Simulation summary

* MgNa2O8P2Sr (space group C2/c): r2SCAN magnitude of e²qQ/h at the Sr site 27.2 MHz, frequency of the uppermost Sr NQR line 4.33 MHz, zz component of the Mg electric-field-gradient tensor in its principal axis system 0.48 ×10²¹ V/m², asymmetry parameter η of the Mg EFG tensor 0.66, magnitude of e²qQ/h at the Mg site 2.32 MHz, frequency of the uppermost Mg NQR line 0.649 MHz
* Ti5Mn2Ga (space group I4/mmm): r2SCAN magnitude of e²qQ/h at the Ga site 16.9 MHz, frequency of the uppermost Ga NQR line 8.44 MHz